Rb2TeCl4F2 (No. 12) by r2SCAN+rVV10 -> volume 25.4 Å³/atom
Mn2CoIr (No. 119) by r2SCAN meta-GGA -> color coordinate L* 79, CIE 1976 a* coordinate 1, CIELAB b* -4, C* 4
Pd4Au3Ga2 (C2/m) by r2SCAN meta-GGA -> ε″ (interband, 0.5 eV) 64, ε″ (interband, 0.75 eV) 46, ε″ (interband, 1 eV) 24, ε″ (interband, 1.25 eV) 17, ε″ (interband, 1.5 eV) 20, ε″ (interband, 2 eV) 12
Cs2CaCu2Cl6 (No. 12) by r2SCAN+rVV10 -> energy separation between the two highest valence bands 0.00 eV
C11H12O5 (No. 9) by r2SCAN+rVV10 -> E_f -0.33 eV/atom
Li4ScNp3S8 (No. 166) by r2SCAN meta-GGA -> density of states at the Fermi level with spin-orbit coupling 0.03 per eV per atom
CsH3P2O7·H2O (P-1) by HSE06 hybrid DFT -> calculated E_g (direct) 7.66 eV, calculated band gap with SOC 7.63 eV
TbNiAl4 (No. 63) by r2SCAN meta-GGA -> shortest Ni–Al distance 2.29 Å, minimum Al–Al interatomic distance 2.59 Å, shortest Tb–Al distance 3.00 Å
Ti4NiAl11 (No. 99) by r2SCAN meta-GGA -> shortest Ti–Al distance 2.64 Å, shortest Ni–Al distance 2.68 Å, minimum Al–Al interatomic distance 2.74 Å
AgPtPuO6 (No. 163) by r2SCAN meta-GGA -> volume 13.5 Å³/atom
Ba2Bi2O5 (No. 123) by r2SCAN meta-GGA -> bulk modulus 86 GPa
TiTaC (No. 156) by r2SCAN meta-GGA -> ρ × λ (worst axis) 12.4 ×10⁻¹⁶ Ω m², current spin polarization -5 %
Hf3TeCl7 (No. 8) by r2SCAN+rVV10 -> occupation n_3p per Cl atom 5.3, VBM-referenced center of mass of the occupied Cl 3p partial DOS -5.00 eV
Sr3TiNb4O15 (No. 7) by r2SCAN meta-GGA -> electron effective mass along a 0.47 m_0, b-axis electron effective mass 6.2 m_0, conduction-band effective mass along c 7.1 m_0
Sc2ZrAg6 (C2/m) by r2SCAN meta-GGA -> color coordinate L* 77, CIE 1976 a* coordinate 0.00, CIELAB b* 4, C* 4
BaMgRhAl2 (P4/mmm) by r2SCAN meta-GGA -> shortest Rh–Al distance 2.41 Å, shortest Mg–Rh distance 2.53 Å, shortest Ba–Mg distance 3.41 Å
Mg2InBi (No. 11) by r2SCAN+rVV10 -> 46 component of the elastic stiffness tensor in Voigt notation 0.5 GPa
C7H8Cl3N (P21/c) by r2SCAN+rVV10 shifted to the HSE06 gap -> n at 589 nm along the indicatrix axis 33° from the crystallographic c axis 1.73, refractive index n along [010] at λ = 589 nm 1.86, refractive index for 589 nm light polarised at an angle of 41° to the a-axis 1.90
Mg3RuPd2Ga3 (No. 189) by r2SCAN meta-GGA -> DOS at E_F 0.32 per eV per atom
CaLaSi2 (No. 63) by r2SCAN meta-GGA -> E_f -0.69 eV/atom
Y2Mg3Cu4 (No. 12) by r2SCAN meta-GGA -> optical absorption per unit volume of a small spherical particle in water between 400 and 700 nm 23 μm²/μm³, optical absorption per unit volume of a small spherical particle in water between 700 and 1350 nm 4.7 μm²/μm³
LaRh3GaB (No. 63) by r2SCAN meta-GGA -> N_5d(E_F) of La in states/(eV·La atom) 0.11, N_4f(E_F) of La in states/(eV·La atom) 0.024, N_4d(E_F) of Rh in states/(eV·Rh atom) 0.16, N_4s(E_F) of Ga in states/(eV·Ga atom) 0.014, N_4p(E_F) of Ga in states/(eV·Ga atom) 0.15, N_2p(E_F) of B in states/(eV·B atom) 0.12
C13H9CuN3O3S2 (P-1) by r2SCAN+rVV10 -> spin splitting between the valence band edges 0.04 eV, energy of the other spin channel's band edge above the conduction band minimum 0.45 eV
C9H14Br4 (No. 2) by r2SCAN+rVV10 -> occupation n_2p per C atom 3.2, occupation n_1s per H atom 0.7, VBM-referenced center of mass of the occupied H 1s partial DOS -4.21 eV, occupation n_4p per Br atom 5.1, VBM-referenced center of mass of the occupied Br 4p partial DOS -1.49 eV
KCuScSe3 (P21/m) by r2SCAN+rVV10 -> mean K Bader volume 20.9 Å^3, mean Cu Bader volume 13.1 Å^3, mean Sc Bader volume 10.6 Å^3, mean Se Bader volume 33.6 Å^3
Y2AgAl3 (Fmmm) by r2SCAN meta-GGA -> DOS at E_F 0.57 per eV per atom
MgMn4GaC2 (P-6m2) by r2SCAN meta-GGA -> 11 component of the elastic stiffness tensor in Voigt notation 267 GPa, 12 component of the elastic stiffness tensor in Voigt notation 72.1 GPa, 13 component of the elastic stiffness tensor in Voigt notation 55.8 GPa, 33 component of the elastic stiffness tensor in Voigt notation 250 GPa, 44 component of the elastic stiffness tensor in Voigt notation 73.7 GPa
MgAl2Cl8 (No. 15) by r2SCAN+rVV10 -> conduction-band density-of-states effective mass 0.46 m_0, electron effective density of states (Nc) at room temperature 7.9e+18 per cm³, E_CB2 − E_CB1 1.05 eV, hole effective mass m_p* 8.0 m_0, m_h* (DOS) 13 m_0, valence-band effective DOS at room temperature 1.1e+21 per cm³
Ba2La4CuPtO10 (No. 65) by r2SCAN+U -> E_f -2.97 eV/atom
Sc3IrGa3Si2 (No. 189) by r2SCAN meta-GGA -> volume 16.9 Å³/atom
Y5GeSe4 (No. 87) by r2SCAN meta-GGA -> average partial charge on yttrium by Bader partitioning 1.72 e, average partial charge on germanium by Bader partitioning -2.23 e, average partial charge on selenium by Bader partitioning -1.60 e
Na2O2·8H2O (No. 15) by r2SCAN+rVV10 -> 46 component of the elastic stiffness tensor in Voigt notation 3.0 GPa